RPBE predicts that indium volume diffusion in crystalline fcc copper (remark: the same calculation in r2SCAN missed its lab check) has an energy penalty for substitutional occupancy by In relative to its most stable state there of 0.00 eV and an energy of the In_Cu–V_Cu pair relative to the most stable In state there of 0.75 eV.